DFT results

polar orthorhombic (Pca21) ZrO2 with Zn on 3.12% of the cation sites and compensating vacancies on 1.56% of the O sites (clamped to the polar phase's (001) plane at +2% biaxial strain, in its own lowest orientation, one quasi-random Zr31ZnO63 cell) was studied in r2SCAN+rVV10, where its mean atomic charge of Zn from Bader analysis equals 1.36 e, its mean atomic charge of Zr from Bader analysis equals 2.69 e and its mean atomic charge of O from Bader analysis equals -1.34 e. Within r2SCAN+rVV10, rock salt ZnO with Na on 4.17% of the cation sites and B on 4.17% of the cation sites (stress-free, one quasi-random Zn44Na2B2O48 cell) is found to have a mean atomic charge of Zn from Bader analysis of 1.33 e, a mean atomic charge of B from Bader analysis of 2.41 e, a mean atomic charge of Na from Bader analysis of 0.85 e and a mean atomic charge of O from Bader analysis of -1.35 e.